Within r2SCAN meta-GGA, a Ga atom (bonded to 5 O; to 4 O without the defect; 3.97 Å from the defect) at an O vacancy (charge 0; the missing O was bonded to 3 Ga; nearest metals Ga at 1.6 Å, Ga at 1.7 Å, Ga at 2.3 Å, Ga at 3.2 Å and Ga at 3.3 Å) in amorphous ternary oxide containing gallium and zinc in a mole ratio of 5 to 1 (remark: not checked against measurements; a learned potential made the glass; includes a lasting rearrangement of the glass; with the core hole its sign may differ) is found to have a Ga 1s XPS binding energy shift (initial-state approximation) referenced to the mean of all Ga sites in the defect-free film of 0.16 eV and an initial-state Ga 1s core-level binding energy shift relative to the same atom in the defect-free structure of -0.01 eV.

a bilayer of GaSe-type Ga2SSe (Se-Ga-Ga-S from the bottom) on HfS2 sliding from AbC AbbA to AbC BccB stacking (anion positions in capital letters, lowest plane first, strained to remove the lattice mismatch) was studied in DFT-LDA (remark: not checked against measurements), where its lattice constant a equals 3.593 Å, its change in the electrostatic potential discontinuity, top-side minus bottom-side vacuum equals -37.2 mV, its 2D ferroelectric polarization (half the magnitude of the out-of-plane dipole change per area on switching) equals 0.165 pC/m, its sliding energy barrier per cell from AbC AbbA stacking equals 22.18 meV per unit cell, its sliding barrier per area out of AbC AbbA stacking equals 1.984 meV/Å^2 and its sliding barrier out of AbC BccB stacking equals 5.35 meV per unit cell.

A W_{Hf} center in ferroelectric orthorhombic HfO2 (charge -1, spin 3/2, about C1 symmetry, nucleus: O with 2 Hf at 2.09 to 2.11 Å and 1 W at 2.13 Å, 2.13 Å from the atom with the most spin) was studied in DD-PBE0 on HSE06 geometries (remark: the electron may be partly the host's own), where its isotropic ¹⁷O HFCC equals 1.64 MHz, its anisotropic ¹⁷O hyperfine coupling constant b (A∥ = a + 2b) equals 1.55 MHz, its oxygen-17 quadrupole coupling constant (QCC) equals 2.19 MHz and its atomic spin population (Voronoi partitioning) equals 0.092 electrons.

Within BEEF-vdW on rev-vdW-DF2 geometries, an ordered monolayer of the thiol C11H22S (R-SH → RS* + H*, R = undec-10-enyl, H* on a surface anion) on bare rutile TiO2(110) (remark: not checked against measurements; sensitive to the slab's thickness; a small difference, which magnifies errors; at one density or more, protons moved, so the layer isn't quite the equation's product) is found to have an incremental reaction energy per added molecule (2.61 → 3.49 nm⁻², negative if exothermic) of -1.0 eV.

Within harmonic transition-state theory on RPBE//rev-vdW-DF2, CH3CH2OH* dissociation to CH3CH2O* and H* on Ir(111) with 1.9 preadsorbed methylcyclopentadienyl groups per nm² (simulation cell of 1.61 nm² in the surface plane) (remark: any barrier to entering the layer is left out) is found to have a common logarithm of the reaction probability per surface collision from the gas phase at 300 °C, layer blocking not included of -12.1.

Zn diffusion along the coincidence interface of Ru(0001) with O-terminated α-quartz SiO2(0001) (matched at 13:4 surface cells, rotated by 13.9°, SiO2 strained by -0.9% and -0.9%) was studied in RPBE (remark: the same calculation in r2SCAN missed its lab check; an idealized interface; metastable, as the host can rebuild around the defect), where its E_m(Zn_i) along [2-1-10], interstitial or interstitialcy equals 0.99 eV and its E_m(Zn_i) along [01-10], interstitial or interstitialcy equals 0.99 eV.

Within LAK on r2SCAN geometries, an O atom (bonded to 2 In and 1 Zn; 3.49 Å from the defect) at interstitial H (charge +1; as a hydroxyl; nearest metals Ga at 2.5 Å, In at 2.6 Å, In at 2.7 Å, Ga at 2.9 Å and Zn at 3.0 Å) in amorphous In-Ga-Zn-O (In:Ga:Zn = 1:1:2) (remark: such values missed their lab check; a learned potential made the glass) is found to have a C_Q(¹⁷O) of 5.09 MHz.

TiAl (P4/mmm) (L10 structure, in uniaxial strain normal to (100), lateral lattice held) was studied in RPBE, where its σ_true (tension, ε = 1.2%) equals 1.97 GPa, its σ_true (tension, ε = 3%) equals 4.79 GPa, its σ_true (tension, ε = 6%) equals 9.04 GPa, its σ_true (tension, ε = 9%) equals 12.7 GPa, its σ_true (tension, ε = 12%) equals 15.6 GPa and its σ_true (tension, ε = 15%) equals 18.0 GPa.